When a neutral Ir atom interacting with a neutral Hg atom in vacuum (lowest electronic state found, head-on collision, by centre-of-mass energy) is calculated with scalar-relativistic PBE0 (remark: not checked against measurements; lacks spin-orbit coupling, which matters here), the minimum internuclear distance at a collision energy of 1 eV is 2.183 Å, the minimum internuclear distance at a collision energy of 3 eV is 2.034 Å, the minimum internuclear distance at a collision energy of 10 eV is 1.812 Å, the minimum internuclear distance at a collision energy of 30 eV is 1.566 Å and the minimum internuclear distance at a collision energy of 100 eV is 1.284 Å.
When a neutral Na atom interacting with a neutral Cs atom in vacuum (lowest electronic state found, head-on collision, by centre-of-mass energy) is calculated with scalar-relativistic PBE0 (remark: not checked against measurements), the minimum internuclear distance at a collision energy of 1000 eV is 0.525 Å.